DFT results

[DFT (r2SCAN)] intermetallic LuTl3 [Pm-3m]: ε1 at 633 nm = -22, imaginary part of the dielectric function at 633 nm = 15
[DFT (r2SCAN)] Sc4CuC2S [P-6m2]: ε1 at 633 nm = 14, imaginary part of the dielectric function at 633 nm = 14